Computed values

[r²SCAN+rVV10] CaNiIn4 (Cmcm): total magnetic moment per atom = 0.00 μ_B/atom
[r²SCAN+rVV10] Ba7Bi4O (C2/m): total magnetic moment per atom = 0.00 μ_B/atom